Simulation summary

| compound | space group | system | theory | result | experimental value |
|---|---|---|---|---|---|
| RaPdTl | C2/m | - | DFT (r2SCAN) | density 9.68 g/cm^3; E_compound − E_competing phases -7 meV atom⁻¹; crystal binding energy relative to isolated atoms 3.02 eV atom⁻¹; density of states at the Fermi level 0.60 per eV per atom | - |
| ScPd2Tl | Fm-3m | - | r²SCAN+rVV10 | density 10.90 g/cm^3; crystal binding energy relative to isolated atoms 4.54 eV atom⁻¹; density of states at the Fermi level 0.467 per eV per atom | - |
| Hg2CdZnS4 | R3m | - | r²SCAN+rVV10 | density 6.16 g/cm^3; crystal binding energy relative to isolated atoms 2.61 eV atom⁻¹ | - |
| YSnSbO6 | Pna21 | - | DFT (r2SCAN) | density 6.36 g/cm^3; E_compound − E_competing phases 5 meV atom⁻¹; crystal binding energy relative to isolated atoms 5.37 eV atom⁻¹ | - |
| half-Heusler ThRhSb | - | - | r²SCAN+D4 | density 10.17 g/cm^3; E_compound − E_competing phases -108 meV atom⁻¹ | - |
| SrIr2Ge2 | I4/mmm | - | r²SCAN+rVV10 | density 10.93 g/cm^3; E_compound − E_competing phases -113 meV atom⁻¹; crystal binding energy relative to isolated atoms 5.77 eV atom⁻¹; density of states at the Fermi level 0.24 per eV per atom | - |
| silver(I) molybdate | Fd-3m | - | DFT (r2SCAN) | density 6.20 g/cm^3; E_compound − E_competing phases -24 meV atom⁻¹; crystal binding energy relative to isolated atoms 4.54 eV atom⁻¹ | density = 6.18 g/cm³ (cubic, 298 K) |
| molybdenum(VI) oxide | Ima2 | - | r²SCAN+rVV10 | density 4.46 g/cm^3; E_compound − E_competing phases 22 meV atom⁻¹; crystal binding energy relative to isolated atoms 5.71 eV atom⁻¹ | MoO3 (orthorhombic, Pnma): cohesive energy = 2136 kJ/mol (atomization energy at 0 K); MoO3 (rhombic, Pnma): density = 4.7 g/cm³ |
| La2CuFeO6 | R-3 | - | r²SCAN+U | density 6.94 g/cm^3; E_compound − E_competing phases -3 meV atom⁻¹ | - |
| half-Heusler YPdSb | - | - | r²SCAN+rVV10 | density 7.50 g/cm^3; crystal binding energy relative to isolated atoms 5.10 eV atom⁻¹ | - |
| ThAsS | P4/nmm | - | r²SCAN+rVV10 | density 8.41 g/cm^3; E_compound − E_competing phases 19 meV atom⁻¹; crystal binding energy relative to isolated atoms 5.95 eV atom⁻¹; density of states at the Fermi level 0.33 per eV per atom | - |
| rock salt lead(II) telluride | - | - | r²SCAN+rVV10 | density 8.13 g/cm^3; E_compound − E_competing phases -282 meV atom⁻¹; crystal binding energy relative to isolated atoms 3.29 eV atom⁻¹ | density = 8.164 g/cm³ (rock salt), cohesive energy = 465 kJ/mol (heats of formation) |
| ordered In0.5Al0.5F2 | C2/c | - | r²SCAN+rVV10 | density 4.61 g/cm^3; E_compound − E_competing phases 22 meV atom⁻¹; crystal binding energy relative to isolated atoms 4.87 eV atom⁻¹ | - |
| ThVB4 | Cmmm | - | DFT (r2SCAN) | density 8.19 g/cm^3; E_compound − E_competing phases 0 meV atom⁻¹; crystal binding energy relative to isolated atoms 6.61 eV atom⁻¹; density of states at the Fermi level 0.09 per eV per atom | - |
| AcScO3 | Pnma | - | DFT (r2SCAN) | density 7.64 g/cm^3; E_compound − E_competing phases -95 meV atom⁻¹; crystal binding energy relative to isolated atoms 7.04 eV atom⁻¹ | - |
| CaHg2F6 | I4/mmm | - | r²SCAN+rVV10 | density 7.42 g/cm^3; crystal binding energy relative to isolated atoms 3.53 eV atom⁻¹ | - |
| calcium magnesium metasilicate | P1 | - | DFT (r2SCAN) | density 3.02 g/cm^3; crystal binding energy relative to isolated atoms 6.16 eV atom⁻¹ | CaMgSi2O6 (diopside, C2/c): density = 3.29 g/cm³ (specific gravity) |
| Zr3Pd4 | R-3 | - | DFT (r2SCAN) | density 9.19 g/cm^3; E_compound − E_competing phases 19 meV atom⁻¹; crystal binding energy relative to isolated atoms 5.50 eV atom⁻¹; density of states at the Fermi level 0.55 per eV per atom | - |
| KVO3·H2O | P21/m | - | DFT (r2SCAN) | density 2.52 g/cm^3; crystal binding energy relative to isolated atoms 4.64 eV atom⁻¹ | - |
| ScCu4Al8H | I4/mmm | no spin | DFT (r2SCAN) | density 4.47 g/cm^3; crystal binding energy relative to isolated atoms 3.85 eV atom⁻¹; density of states at the Fermi level 0.296 per eV per atom | - |
| SrNI | C2/m | - | vdW-DF-cx | density 4.54 g/cm^3; E_compound − E_competing phases 90 meV atom⁻¹; density of states at the Fermi level 0.35 per eV per atom | - |
| RbZrRh5As2 | P4/mmm | - | DFT (PBE) | density 7.87 g/cm^3; crystal binding energy relative to isolated atoms 5.23 eV atom⁻¹; density of states at the Fermi level 0.62 per eV per atom | - |
| B2 KCl | Pm-3m | - | r²SCAN+rVV10 | density 2.38 g/cm^3; E_compound − E_competing phases 30 meV atom⁻¹; crystal binding energy relative to isolated atoms 3.38 eV atom⁻¹ | KCl (Fm-3m): density = 1.99 g/cm³ (300 K), cohesive energy = 3.24 eV per atom |
| ordered BSe0.5S0.5 | C2/m | - | r²SCAN+D4 | density 3.64 g/cm^3; E_compound − E_competing phases 14 meV atom⁻¹ | - |